We ran ωB97M-V//ωB97X-D3(BJ) on the reactant complex of the gas-phase ligand exchange CrO2Cl2 + AlH3 → CrH(O)2Cl + AlH2Cl (singlet) (remark: not checked against measurements) and found that its enthalpy at 298 K relative to the separated reactants is -35.8 kJ/mol.

We ran r2SCAN-D4//ωB97X-D3(BJ) on the reactant complex of the gas-phase ligand exchange Rh(CH2CHCHCH2)Cp + Al(CH3)3 → Rh(CH2CHCHCH2)(CH3) + Al(CH3)2Cp (singlet) (remark: not checked against measurements) and found that its enthalpy at 298 K relative to the separated reactants is -41.2 kJ/mol.

When the reactant complex of the gas-phase protolysis SiH3N(CH3)2 + HCl → SiH3Cl + HN(CH3)2 (singlet) is calculated with PBE0-D3(BJ)//ωB97X-D3(BJ) (remark: not checked against measurements), the enthalpy at 298 K relative to the separated reactants is -38.7 kJ/mol.

We ran ωB97M-V//ωB97X-D3(BJ) on the product complex of the gas-phase ligand exchange Pt(MeCp)(CH3)3 + AlH3 → PtH(MeCp)(CH3)2 + AlH2(CH3) (2S+1 = 1) (remark: not checked against measurements) and found that its enthalpy at 298 K relative to the separated reactants is -112.8 kJ/mol.

When the reactant complex of the gas-phase abstraction Mo(N(CH3)2)4 + OH → Mo(CH3NCH2)(N(CH3)2)3 + H2O (spin multiplicity 2) is calculated with PBE0-D3(BJ)//ωB97X-D3(BJ) (remark: not checked against measurements), the enthalpy at 298 K relative to the separated reactants is -277.1 kJ/mol.

When the reactant complex of the gas-phase reaction Mo(MeCp)(CO)2(NO) + Si(OH)4 → Mo(OSi(OH)3)(CO)2(NO) + MeCpH (singlet; second reactant: a molecular model of a silanol, in a model with no Si-H; surface modeled: silica; MeCpH: 1-methylcyclopentadiene) is calculated with PBE0-D3(BJ)//ωB97X-D3(BJ) (remark: not checked against measurements), the enthalpy at 298 K relative to the separated reactants is -28.5 kJ/mol.

We ran PW6B95-D3(BJ)//ωB97X-D3(BJ) on the product complex of the gas-phase silylation Rh(CH2CHCH2)3 + Si2H6 → Rh(CH2CHCH2)2(SiH3) + SiH3CH2CHCH2 (singlet) (remark: not checked against measurements) and found that its enthalpy at 298 K relative to the separated reactants is -70.7 kJ/mol.

When an intermediate of the gas-phase ligand exchange MoCl4 + Al(N(CH3)2)3 → Mo(N(CH3)2)Cl3 + Al(N(CH3)2)2Cl (2S + 1 = 3, old and new bonds coexisting) is calculated with r2SCAN-D4//ωB97X-D3(BJ) (remark: not checked against measurements), the enthalpy at 298 K relative to the separated reactants is -187.5 kJ/mol.